First-principles data

With r²SCAN+U, we obtain for cubic molybdenum dioxide (MoO2) (space group Fm-3m) (T = 600 K) a wavenumber below which modes carry 50% of the heat in a polycrystal with 100 nm grains of 190 cm-1 and a wavenumber below which modes carry 90% of the heat in a polycrystal with 100 nm grains of 499 cm-1. Calculations on orthorhombic bismuth triborate (T = 600 K) with DFT (r2SCAN) yield a wavenumber below which modes carry 50% of the heat in a polycrystal with 100 nm grains of 184 cm-1 and a wavenumber below which modes carry 90% of the heat in a polycrystal with 100 nm grains of 663 cm-1. With DFT (r2SCAN), we obtain for monoclinic Cu2ZnSiTeSe3 (space group Cm) (T = 300 K) a wavenumber below which modes carry 50% of the heat in a polycrystal with 100 nm grains of 45 cm-1 and a wavenumber below which modes carry 90% of the heat in a polycrystal with 100 nm grains of 92 cm-1. With DFT (r2SCAN), we obtain for scheelite-type lutetium orthovanadate (space group I41/a) (T = 300 K) a wavenumber below which modes carry 50% of the heat in a polycrystal with 100 nm grains of 80 cm-1 and a wavenumber below which modes carry 90% of the heat in a polycrystal with 100 nm grains of 307 cm-1. With DFT (r2SCAN), we obtain for orthorhombic manganese germanium nitride (T = 600 K) a wavenumber below which modes carry 50% of the heat in a polycrystal with 100 nm grains of 96 cm-1 and a wavenumber below which modes carry 90% of the heat in a polycrystal with 100 nm grains of 219 cm-1. Calculations on TiS (space group P63/mmc) (at 300 K) with DFT (r2SCAN) yield a wavenumber below which modes carry 50% of the heat in a polycrystal with 100 nm grains of 141 cm-1 and a wavenumber below which modes carry 90% of the heat in a polycrystal with 100 nm grains of 231 cm-1. With DFT (r2SCAN), we obtain for hexagonal BaGeSi3O9 (space group P-6c2) (T = 600 K) a wavenumber below which modes carry 50% of the heat in a polycrystal with 100 nm grains of 111 cm-1 and a wavenumber below which modes carry 90% of the heat in a polycrystal with 100 nm grains of 365 cm-1. With DFT (r2SCAN), we obtain for orthorhombic HoAsSe (space group Pnma) (T = 600 K) a wavenumber below which modes carry 50% of the heat in a polycrystal with 100 nm grains of 83 cm-1 and a wavenumber below which modes carry 90% of the heat in a polycrystal with 100 nm grains of 148 cm-1. With r²SCAN+U, we obtain for trigonal Mn2TiO6 (space group P-31m) (T = 600 K) a wavenumber below which modes carry 50% of the heat in a polycrystal with 100 nm grains of 147 cm-1 and a wavenumber below which modes carry 90% of the heat in a polycrystal with 100 nm grains of 381 cm-1. With DFT (r2SCAN), we obtain for orthorhombic SrMgSi (space group Pnma) (T = 600 K) a wavenumber below which modes carry 50% of the heat in a polycrystal with 100 nm grains of 60 cm-1 and a wavenumber below which modes carry 90% of the heat in a polycrystal with 100 nm grains of 189 cm-1. Calculations on LiCu2SbS4 (space group I-42m) (at 300 K) with DFT (r2SCAN) yield a wavenumber below which modes carry 50% of the heat in a polycrystal with 100 nm grains of 44 cm-1 and a wavenumber below which modes carry 90% of the heat in a polycrystal with 100 nm grains of 77 cm-1. With DFT (r2SCAN), we obtain for rhombohedral GaCr3TiSe8 (space group R3m) (T = 600 K) a wavenumber below which modes carry 50% of the heat in a polycrystal with 100 nm grains of 51 cm-1 and a wavenumber below which modes carry 90% of the heat in a polycrystal with 100 nm grains of 103 cm-1. Calculations on triclinic MgCoGe2O6 (space group P-1) (T = 300 K) with r²SCAN+U yield a wavenumber below which modes carry 50% of the heat in a polycrystal with 100 nm grains of 95 cm-1 and a wavenumber below which modes carry 90% of the heat in a polycrystal with 100 nm grains of 238 cm-1. Calculations on monoclinic CrSnO4 (space group P21/c) (T = 300 K) with r²SCAN+U yield a wavenumber below which modes carry 50% of the heat in a polycrystal with 100 nm grains of 111 cm-1 and a wavenumber below which modes carry 90% of the heat in a polycrystal with 100 nm grains of 290 cm-1. With r²SCAN+rVV10, we obtain for Ca6Te5 (space group C2/m) (at 300 K) a wavenumber below which modes carry 50% of the heat in a polycrystal with 100 nm grains of 56 cm-1 and a wavenumber below which modes carry 90% of the heat in a polycrystal with 100 nm grains of 94 cm-1. With DFT (r2SCAN), we obtain for monoclinic Cu2B2SeS3 (space group C2) (T = 300 K) a wavenumber below which modes carry 50% of the heat in a polycrystal with 100 nm grains of 67 cm-1 and a wavenumber below which modes carry 90% of the heat in a polycrystal with 100 nm grains of 203 cm-1. With DFT (r2SCAN), we obtain for trigonal Cu2ScGaO4 (space group P-3m1) (T = 300 K) a wavenumber below which modes carry 50% of the heat in a polycrystal with 100 nm grains of 122 cm-1 and a wavenumber below which modes carry 90% of the heat in a polycrystal with 100 nm grains of 322 cm-1. Calculations on marcasite-type FeSe2 (space group Pnnm) (at 600 K) with DFT (r2SCAN) yield a wavenumber below which modes carry 50% of the heat in a polycrystal with 100 nm grains of 132 cm-1 and a wavenumber below which modes carry 90% of the heat in a polycrystal with 100 nm grains of 209 cm-1. Calculations on monoclinic InAl2CrS6 (space group C2/c) (T = 600 K) with DFT (r2SCAN) yield a wavenumber below which modes carry 50% of the heat in a polycrystal with 100 nm grains of 50 cm-1 and a wavenumber below which modes carry 90% of the heat in a polycrystal with 100 nm grains of 215 cm-1. With r²SCAN+U, we obtain for Cs2VF4 (space group I4/mmm) (at 300 K) a wavenumber below which modes carry 50% of the heat in a polycrystal with 100 nm grains of 47 cm-1 and a wavenumber below which modes carry 90% of the heat in a polycrystal with 100 nm grains of 258 cm-1. With DFT (r2SCAN), we obtain for tetragonal KBS2O8 (space group P4/ncc) (T = 600 K) a wavenumber below which modes carry 50% of the heat in a polycrystal with 100 nm grains of 75 cm-1 and a wavenumber below which modes carry 90% of the heat in a polycrystal with 100 nm grains of 696 cm-1. Calculations on MgZn2-type CrBe2 (T = 300 K) with DFT (r2SCAN) yield a wavenumber below which modes carry 50% of the heat in a polycrystal with 100 nm grains of 173 cm-1 and a wavenumber below which modes carry 90% of the heat in a polycrystal with 100 nm grains of 474 cm-1. With DFT (r2SCAN), we obtain for orthorhombic dysprosium aluminate (T = 300 K) a wavenumber below which modes carry 50% of the heat in a polycrystal with 100 nm grains of 86 cm-1 and a wavenumber below which modes carry 90% of the heat in a polycrystal with 100 nm grains of 436 cm-1. Calculations on tetragonal Mg7NiO8 (space group P4/mmm) (T = 600 K) with r²SCAN+U yield a wavenumber below which modes carry 50% of the heat in a polycrystal with 100 nm grains of 174 cm-1 and a wavenumber below which modes carry 90% of the heat in a polycrystal with 100 nm grains of 423 cm-1. Calculations on monoclinic Ba6TeSe2S3 (space group C2/m) (T = 600 K) with r²SCAN+rVV10 yield a wavenumber below which modes carry 50% of the heat in a polycrystal with 100 nm grains of 45 cm-1 and a wavenumber below which modes carry 90% of the heat in a polycrystal with 100 nm grains of 88 cm-1. Calculations on cubic strontium nitride fluoride (Sr2NF) (space group Fd-3m) (T = 300 K) with DFT (r2SCAN) yield a wavenumber below which modes carry 50% of the heat in a polycrystal with 100 nm grains of 63 cm-1 and a wavenumber below which modes carry 90% of the heat in a polycrystal with 100 nm grains of 204 cm-1. With DFT (r2SCAN), we obtain for CuBeGaSe3 (space group Cm) (at 300 K) a wavenumber below which modes carry 50% of the heat in a polycrystal with 100 nm grains of 58 cm-1 and a wavenumber below which modes carry 90% of the heat in a polycrystal with 100 nm grains of 129 cm-1. Calculations on monoclinic BaLa2IrO6(O2) (space group P2/m) (T = 600 K) with DFT (r2SCAN) yield a wavenumber below which modes carry 50% of the heat in a polycrystal with 100 nm grains of 71 cm-1 and a wavenumber below which modes carry 90% of the heat in a polycrystal with 100 nm grains of 372 cm-1. With DFT (r2SCAN), we obtain for α-potassium gadolinium tungstate (T = 300 K) a wavenumber below which modes carry 50% of the heat in a polycrystal with 100 nm grains of 60 cm-1 and a wavenumber below which modes carry 90% of the heat in a polycrystal with 100 nm grains of 358 cm-1. Calculations on orthorhombic InAlS3 (space group Cmc21) (T = 300 K) with r²SCAN+rVV10 yield a wavenumber below which modes carry 50% of the heat in a polycrystal with 100 nm grains of 72 cm-1 and a wavenumber below which modes carry 90% of the heat in a polycrystal with 100 nm grains of 159 cm-1. Calculations on RhBO3 (space group R-3c) (at 600 K) with DFT (r2SCAN) yield a wavenumber below which modes carry 50% of the heat in a polycrystal with 100 nm grains of 142 cm-1 and a wavenumber below which modes carry 90% of the heat in a polycrystal with 100 nm grains of 271 cm-1. Calculations on rhombohedral Sr3Bi2Se6 (space group R-3m) (T = 300 K) with r²SCAN+rVV10 yield a wavenumber below which modes carry 50% of the heat in a polycrystal with 100 nm grains of 52 cm-1 and a wavenumber below which modes carry 90% of the heat in a polycrystal with 100 nm grains of 131 cm-1.